Computed values

[PBEsol+DMFT] eta-Mn3N2, +3% biaxial strain parallel to (001): maximum dynamically screened moment of a d shell in the paramagnetic state = 4.371 Bohr magnetons, largest instantaneous d-shell magnetic moment = 4.451 Bohr magnetons
[PBEsol+DMFT] TaIrCo4 in F-43m, cubic: maximum dynamically screened moment of a d shell in the paramagnetic state = 0.588 Bohr magnetons, largest instantaneous d-shell magnetic moment = 1.545 Bohr magnetons, quasiparticle mass enhancement factor m*/m_b = 1.792
[PBEsol+DMFT] Hf2CrIn in Cmmm, orthorhombic: maximum dynamically screened moment of a d shell in the paramagnetic state = 0.355 Bohr magnetons, largest instantaneous d-shell magnetic moment = 1.880 Bohr magnetons, quasiparticle mass enhancement factor m*/m_b = 1.209
[PBEsol+DMFT] Sc2IrNi3 in R-3m, rhombohedral: maximum dynamically screened moment of a d shell in the paramagnetic state = 0.092 Bohr magnetons, largest instantaneous d-shell magnetic moment = 1.030 Bohr magnetons, quasiparticle mass enhancement factor m*/m_b = 1.301
[PBEsol+DMFT] In2Ga2TiN5 in R3m: maximum dynamically screened moment of a d shell in the paramagnetic state = 0.249 Bohr magnetons, largest instantaneous d-shell magnetic moment = 1.374 Bohr magnetons, quasiparticle mass enhancement factor m*/m_b = 1.220
[PBEsol+DMFT] WMoPt2 in Pmmm: maximum dynamically screened moment of a d shell in the paramagnetic state = 0.142 Bohr magnetons, largest instantaneous d-shell magnetic moment = 1.753 Bohr magnetons, quasiparticle mass enhancement factor m*/m_b = 1.052
[PBEsol+DMFT] Ca8CoPt in Fm-3m: maximum dynamically screened moment of a d shell in the paramagnetic state = 0.327 Bohr magnetons, largest instantaneous d-shell magnetic moment = 1.201 Bohr magnetons, quasiparticle mass enhancement factor m*/m_b = 1.151
[PBEsol+DMFT] Ti2Cu in Fmmm, orthorhombic: maximum dynamically screened moment of a d shell in the paramagnetic state = 0.041 Bohr magnetons, largest instantaneous d-shell magnetic moment = 1.671 Bohr magnetons, quasiparticle mass enhancement factor m*/m_b = 1.128
[PBEsol+DMFT] CoPt2Ni in C2/m: maximum dynamically screened moment of a d shell in the paramagnetic state = 1.589 Bohr magnetons, largest instantaneous d-shell magnetic moment = 1.915 Bohr magnetons, quasiparticle mass enhancement factor m*/m_b = 3.079
[PBEsol+DMFT] Ti4InC2As in P-6m2, hexagonal: maximum dynamically screened moment of a d shell in the paramagnetic state = 0.069 Bohr magnetons, largest instantaneous d-shell magnetic moment = 1.562 Bohr magnetons, quasiparticle mass enhancement factor m*/m_b = 1.104
[PBEsol+DMFT] Pd2Si3 in P63/mmc, hexagonal, +2.4% [0001] uniaxial strain, lateral dimensions fixed: maximum dynamically screened moment of a d shell in the paramagnetic state = 0.024 Bohr magnetons, largest instantaneous d-shell magnetic moment = 0.783 Bohr magnetons, quasiparticle mass enhancement factor m*/m_b = 1.009
[PBEsol+DMFT] Ti4N3 in Cmmm, orthorhombic, ε_[010] = -2.25%, uniaxial: maximum dynamically screened moment of a d shell in the paramagnetic state = 0.094 Bohr magnetons, largest instantaneous d-shell magnetic moment = 1.504 Bohr magnetons, quasiparticle mass enhancement factor m*/m_b = 1.178
[PBEsol+DMFT] TiPb2S3Se3 in P3m1, trigonal: maximum dynamically screened moment of a d shell in the paramagnetic state = 0.000 Bohr magnetons, largest instantaneous d-shell magnetic moment = 1.424 Bohr magnetons, quasiparticle mass enhancement factor m*/m_b = 1.008
[PBEsol+DMFT] MgNi2In in P4/mmm: maximum dynamically screened moment of a d shell in the paramagnetic state = 0.076 Bohr magnetons, largest instantaneous d-shell magnetic moment = 0.909 Bohr magnetons, quasiparticle mass enhancement factor m*/m_b = 1.293
[PBEsol+DMFT] Ni4MgIn5Sn2 in P-42m: maximum dynamically screened moment of a d shell in the paramagnetic state = 0.043 Bohr magnetons, largest instantaneous d-shell magnetic moment = 0.935 Bohr magnetons, quasiparticle mass enhancement factor m*/m_b = 1.123
[PBEsol+DMFT] SrCaCoAl in Cm, monoclinic: maximum dynamically screened moment of a d shell in the paramagnetic state = 0.185 Bohr magnetons, largest instantaneous d-shell magnetic moment = 1.333 Bohr magnetons, quasiparticle mass enhancement factor m*/m_b = 1.210
[PBEsol+DMFT] Pd2B in C2/m, monoclinic: maximum dynamically screened moment of a d shell in the paramagnetic state = 0.014 Bohr magnetons, largest instantaneous d-shell magnetic moment = 0.835 Bohr magnetons, quasiparticle mass enhancement factor m*/m_b = 1.035
[PBEsol+DMFT] hexagonal close-packed Ni, under +1.5% shear between [1-100] and [11-20]: maximum dynamically screened moment of a d shell in the paramagnetic state = 0.335 Bohr magnetons, largest instantaneous d-shell magnetic moment = 1.041 Bohr magnetons, quasiparticle mass enhancement factor m*/m_b = 2.314
[PBEsol+DMFT] V2Fe in C2/c, monoclinic, with the lattice vectors of Mn2Fe: maximum dynamically screened moment of a d shell in the paramagnetic state = 0.178 Bohr magnetons, largest instantaneous d-shell magnetic moment = 1.827 Bohr magnetons, quasiparticle mass enhancement factor m*/m_b = 1.262
[PBEsol+DMFT] hcp V in P63/mmc, hexagonal: maximum dynamically screened moment of a d shell in the paramagnetic state = 0.349 Bohr magnetons, largest instantaneous d-shell magnetic moment = 1.944 Bohr magnetons, quasiparticle mass enhancement factor m*/m_b = 1.375
[PBEsol+DMFT] MoIr2Al in P4/mmm, tetragonal: maximum dynamically screened moment of a d shell in the paramagnetic state = 0.074 Bohr magnetons, largest instantaneous d-shell magnetic moment = 1.762 Bohr magnetons, quasiparticle mass enhancement factor m*/m_b = 1.074
[PBEsol+DMFT] Rh2PdZn3 in P4/mmm, tetragonal: maximum dynamically screened moment of a d shell in the paramagnetic state = 0.069 Bohr magnetons, largest instantaneous d-shell magnetic moment = 1.042 Bohr magnetons, quasiparticle mass enhancement factor m*/m_b = 1.128
[PBEsol+DMFT] D022 TaNi3 in I4/mmm: maximum dynamically screened moment of a d shell in the paramagnetic state = 0.040 Bohr magnetons, largest instantaneous d-shell magnetic moment = 1.034 Bohr magnetons, quasiparticle mass enhancement factor m*/m_b = 1.188
[PBEsol+DMFT] SrPdPt2O6 in Cmmm, orthorhombic, +3% biaxial strain parallel to (100): maximum dynamically screened moment of a d shell in the paramagnetic state = 0.023 Bohr magnetons, largest instantaneous d-shell magnetic moment = 0.852 Bohr magnetons
[PBEsol+DMFT] Sc2TiAuC in P4/mmm, tetragonal, under 4 GPa pressure: maximum dynamically screened moment of a d shell in the paramagnetic state = 0.160 Bohr magnetons, largest instantaneous d-shell magnetic moment = 1.558 Bohr magnetons, quasiparticle mass enhancement factor m*/m_b = 1.077
[PBEsol+DMFT] Co2Fe3 in C2/m, -2.4% biaxial strain in the (001) plane: maximum dynamically screened moment of a d shell in the paramagnetic state = 2.038 Bohr magnetons, largest instantaneous d-shell magnetic moment = 2.479 Bohr magnetons
[PBEsol+DMFT] CaCo2SiGa in I4mm: maximum dynamically screened moment of a d shell in the paramagnetic state = 0.111 Bohr magnetons, largest instantaneous d-shell magnetic moment = 1.374 Bohr magnetons, quasiparticle mass enhancement factor m*/m_b = 1.271
[PBEsol+DMFT] MnAlSn in I4mm, tetragonal: maximum dynamically screened moment of a d shell in the paramagnetic state = 0.507 Bohr magnetons, largest instantaneous d-shell magnetic moment = 1.957 Bohr magnetons
[PBEsol+DMFT] YHfRu2 in P4/mmm, tetragonal: maximum dynamically screened moment of a d shell in the paramagnetic state = 0.046 Bohr magnetons, largest instantaneous d-shell magnetic moment = 1.445 Bohr magnetons, quasiparticle mass enhancement factor m*/m_b = 1.084
[PBEsol+DMFT] Rh2ZnAl in P4/mmm, tetragonal: maximum dynamically screened moment of a d shell in the paramagnetic state = 0.017 Bohr magnetons, largest instantaneous d-shell magnetic moment = 1.094 Bohr magnetons, quasiparticle mass enhancement factor m*/m_b = 1.104
[PBEsol+DMFT] FePt2Ni2 in C2/m: maximum dynamically screened moment of a d shell in the paramagnetic state = 2.562 Bohr magnetons, largest instantaneous d-shell magnetic moment = 2.791 Bohr magnetons
[PBEsol+DMFT] Mn2Fe3 in C2/m: maximum dynamically screened moment of a d shell in the paramagnetic state = 1.527 Bohr magnetons, largest instantaneous d-shell magnetic moment = 2.409 Bohr magnetons